Calculated properties

GaN, vacancy-manganese pair (v<sub>N</sub>–Mn<sub>Ga</sub>), charge 0, spin 5/2, about Cs symmetry, nucleus: Ga with 4 N at 1.92 to 1.96 Å, 3.18 Å from the atom with the most spin, mean of 2 alike
functional: DD-PBE0 on HSE06 geometries
remark: the isotropic part lacks core polarization
⁶⁹Ga isotropic hyperfine coupling: 9.38 MHz
⁶⁹Ga anisotropic hyperfine parameter b (A∥ = a + 2b): 0.71 MHz

beta-Ga<sub>2</sub>O<sub>3</sub> [#12], hydrogen-lithium pair (H<sub>i</sub>–Li<sub>Ga</sub>), charge +1, spin 1, on the Ga site with 4 O at a mean 1.84 Å, about Cs symmetry, nucleus: Ga with 4 O at 1.82 to 1.85 Å, 3.25 Å from the atom with the most spin
functional: r2SCAN on HSE06 geometries
remark: the isotropic part lacks core polarization; in a test radical the isotropic part was over 25% off the all-electron value
⁶⁹Ga isotropic hyperfine coupling: -27.2 MHz
⁶⁹Ga anisotropic hyperfine parameter b (A∥ = a + 2b): 0.59 MHz